Simulation summary

compound & space group & system & functional & remark & relaxation volume in charge state +1 with the Fermi level at the valence band maximum [Å3] & charge-state +1 relaxation volume, Fermi level pinned to the conduction band edge [Å3] \\
\hline
α-quartz SiO₂ & P3₂21, trigonal & Au in an interstitial position (Auᵢ), in the most stable geometry along its diffusion pathway & DFT-r2SCAN & a rival form or path lies close; not checked against measurements & 19.8 & 34.7 \\